Al2CuSbO6 [P-1]
functional: r²SCAN+rVV10
mean atomic volume: 10.4 Å^3/atom

WV2O7 [P2_1/c]
functional: r²SCAN+U
D_calc: 6.21 g/cm³
decomposition energy ΔE_d (compound minus competing phases): 31 meV/atom
experiment: WV2O7 (monoclinic, C2): density 5.41 g/cm³ (directly measured, not X-ray)